First-principles data

ThBi2Te (Cmcm); r2SCAN meta-GGA; energy width of the hyperbolic regime 1.06 eV; C* value in CIELAB colour space 8; L* 77; color coordinate a* 3; colour coordinate b* 8; smallest principal value of ħω_p 0.49 eV
CsCdIn2 (Cmcm, no. 63); r2SCAN+rVV10; energy width of the hyperbolic regime 2.17 eV; C* value in CIELAB colour space 4; L* 79; color coordinate a* -2; colour coordinate b* -4; smallest principal value of ħω_p 0.93 eV
HfZrBCl2 (P3m1, no. 156); r2SCAN+rVV10; energy width of the hyperbolic regime 0.94 eV; C* value in CIELAB colour space 22; L* 62; color coordinate a* 2; colour coordinate b* 22; smallest principal value of ħω_p 0.50 eV
YPdZn (Pnma, no. 62); r2SCAN meta-GGA; energy width of the hyperbolic regime 0.00 eV; C* value in CIELAB colour space 7; L* 79; color coordinate a* 1; colour coordinate b* 7; smallest principal value of ħω_p 2.69 eV
Bi5F (I-4m2, no. 119); r2SCAN+rVV10; energy width of the hyperbolic regime 0.37 eV; C* value in CIELAB colour space 2; L* 97; color coordinate a* -1; colour coordinate b* -1; smallest principal value of ħω_p 2.30 eV
BaPt2Ga2 (I4/mmm, no. 139); r2SCAN meta-GGA; energy width of the hyperbolic regime 0.00 eV; C* value in CIELAB colour space 11; L* 80; color coordinate a* 1; colour coordinate b* 11; smallest principal value of ħω_p 3.56 eV
TiPdSb (F-43m); r2SCAN meta-GGA; energy width of the hyperbolic regime 0.12 eV; C* value in CIELAB colour space 3; L* 73; color coordinate a* 0.00; colour coordinate b* -3; smallest principal value of ħω_p 1.13 eV
Pt2Ge (I4/mmm, no. 139); r2SCAN meta-GGA; energy width of the hyperbolic regime 0.00 eV; C* value in CIELAB colour space 7; L* 82; color coordinate a* 0.00; colour coordinate b* 7; smallest principal value of ħω_p 5.97 eV
CaMgGa6B2 (P3m1, no. 156); r2SCAN meta-GGA; energy width of the hyperbolic regime 0.00 eV; C* value in CIELAB colour space 0.00; L* 92; color coordinate a* 0.00; colour coordinate b* 0.00; smallest principal value of ħω_p 1.80 eV
Nb2In7C (P-3m1, no. 164); r2SCAN meta-GGA; energy width of the hyperbolic regime 0.00 eV; C* value in CIELAB colour space 1; L* 92; color coordinate a* 0.00; colour coordinate b* 1; smallest principal value of ħω_p 3.44 eV
Na6Li2Hg (I4/mmm, no. 139); r2SCAN meta-GGA; energy width of the hyperbolic regime 0.00 eV; C* value in CIELAB colour space 1; L* 96; color coordinate a* 0.00; colour coordinate b* 1; smallest principal value of ħω_p 5.11 eV
Ca2PdSiC6 (P-6m2, no. 187); r2SCAN meta-GGA; energy width of the hyperbolic regime 1.01 eV; C* value in CIELAB colour space 27; L* 79; color coordinate a* -5; colour coordinate b* 26; smallest principal value of ħω_p 0.93 eV
ThAl2 (P63/mmc, no. 194); r2SCAN meta-GGA; energy width of the hyperbolic regime 0.00 eV; C* value in CIELAB colour space 0.00; L* 87; color coordinate a* 0.00; colour coordinate b* 0.00; smallest principal value of ħω_p 2.83 eV
BaMgGe4 (P6/mmm); r2SCAN meta-GGA; energy width of the hyperbolic regime 0.15 eV; C* value in CIELAB colour space 1; L* 82; color coordinate a* -1; colour coordinate b* 0.00; smallest principal value of ħω_p 3.54 eV
Nb2CS2 (R-3m); r2SCAN meta-GGA; energy width of the hyperbolic regime 0.82 eV; C* value in CIELAB colour space 6; L* 65; color coordinate a* -3; colour coordinate b* -6; smallest principal value of ħω_p 1.84 eV
ordered Ba0.5Sr0.5Sn3 (P-6m2, no. 187); r2SCAN meta-GGA; energy width of the hyperbolic regime 0.25 eV; C* value in CIELAB colour space 2; L* 83; color coordinate a* 2; colour coordinate b* -1; smallest principal value of ħω_p 2.85 eV
Ca3Pb (Pm-3m); r2SCAN meta-GGA; energy width of the hyperbolic regime 0.00 eV; plasmonic quality factor −ε_1/ε_2 at 633 nm 0.00
MgZnGa (P63mc, no. 186); r2SCAN meta-GGA; energy width of the hyperbolic regime 0.00 eV; C* value in CIELAB colour space 2; L* 87; color coordinate a* 0.00; colour coordinate b* -2; smallest principal value of ħω_p 6.65 eV
Li5Pt4Bi4 (P-43m, no. 215); r2SCAN+rVV10; energy width of the hyperbolic regime 0.00 eV; C* value in CIELAB colour space 37; L* 81; color coordinate a* 5; colour coordinate b* 36; smallest principal value of ħω_p 6.04 eV
FeN4 (P4/mmm, no. 123); r2SCAN meta-GGA; energy width of the hyperbolic regime 0.58 eV; C* value in CIELAB colour space 7; L* 71; color coordinate a* -1; colour coordinate b* 7; flat-surface absorptance averaged over the solar spectrum 61 %
Mg3Pd4Tl (Im-3m, no. 229); r2SCAN meta-GGA; energy width of the hyperbolic regime 0.00 eV; C* value in CIELAB colour space 14; L* 80; color coordinate a* 9; colour coordinate b* 10; smallest principal value of ħω_p 5.62 eV
SrRhSi (Pnma, no. 62); r2SCAN meta-GGA; energy width of the hyperbolic regime 0.00 eV; C* value in CIELAB colour space 10; L* 74; color coordinate a* -1; colour coordinate b* 10; smallest principal value of ħω_p 2.59 eV
tetragonal Pt2Si; r2SCAN meta-GGA; energy width of the hyperbolic regime 0.00 eV; C* value in CIELAB colour space 4; L* 82; color coordinate a* 1; colour coordinate b* 3; smallest principal value of ħω_p 6.19 eV
HfBe2 (P6/mmm, no. 191); r2SCAN meta-GGA; energy width of the hyperbolic regime 0.00 eV; C* value in CIELAB colour space 19; L* 79; color coordinate a* 0.00; colour coordinate b* 19; smallest principal value of ħω_p 5.11 eV
BaTh2Se4S2 (Immm); r2SCAN+rVV10; energy width of the hyperbolic regime 1.86 eV; C* value in CIELAB colour space 14; L* 64; color coordinate a* 4; colour coordinate b* 13; smallest principal value of ħω_p 0.90 eV
ZrNbSb (I4/mmm); r2SCAN meta-GGA; energy width of the hyperbolic regime 0.00 eV; smallest principal value of ħω_p 2.82 eV
SrMg3P (Pm-3m, no. 221); r2SCAN meta-GGA; energy width of the hyperbolic regime 0.00 eV; C* value in CIELAB colour space 10; L* 84; color coordinate a* 0.00; colour coordinate b* 10; smallest principal value of ħω_p 3.66 eV
YPd2Bi (Fm-3m, no. 225); r2SCAN meta-GGA; energy width of the hyperbolic regime 0.00 eV; C* value in CIELAB colour space 21; L* 78; color coordinate a* 7; colour coordinate b* 20; smallest principal value of ħω_p 3.39 eV
Ca3Ni4As4 (P-6m2, no. 187); r2SCAN meta-GGA; energy width of the hyperbolic regime 0.67 eV; C* value in CIELAB colour space 12; L* 78; color coordinate a* -1; colour coordinate b* 11; smallest principal value of ħω_p 2.35 eV
BaTi2P2O (P4/mmm, no. 123); r2SCAN meta-GGA; energy width of the hyperbolic regime 0.00 eV; C* value in CIELAB colour space 7; L* 64; color coordinate a* -2; colour coordinate b* -7; smallest principal value of ħω_p 1.49 eV
Li19Cu6Cl17 (Cmmm); r2SCAN meta-GGA; energy width of the hyperbolic regime 1.27 eV; C* value in CIELAB colour space 26; L* 49; color coordinate a* 9; colour coordinate b* 24; smallest principal value of ħω_p 0.00 eV
ScPtGe (Pnma, no. 62); r2SCAN meta-GGA; energy width of the hyperbolic regime 0.00 eV; C* value in CIELAB colour space 2; L* 71; color coordinate a* 2; colour coordinate b* -1; smallest principal value of ħω_p 3.42 eV